Computed values

a shorted capacitor of polar (Pca21) Hf0.5Zr0.5O2 (001) between RuAl(110) electrodes, 8 cation planes thick, ordered alloy, CsCl-type RuAl strained to fit the film, abrupt single-domain model, polarization counted from cubic fluorite, with 1/2 O removed and 1/2 F added for each outermost cation at its top interface, polarized away from the top interface, at the interface that the polarization points toward; r²SCAN+rVV10 (remark: not checked against measurements; the film reconstructed here); area-normalised count of contacts from film zirconium to electrode ruthenium: 7.6 per nm²; length of the shortest contact between zirconium in the film and ruthenium in the electrode: 2.48 Å; mean contact distance between the film's zirconium and the electrode's ruthenium atoms: 3.03 Å; area-normalised count of contacts from film hafnium to electrode ruthenium: 6.3 per nm²; length of the shortest contact between hafnium in the film and ruthenium in the electrode: 2.59 Å; mean contact distance between the film's hafnium and the electrode's ruthenium atoms: 2.97 Å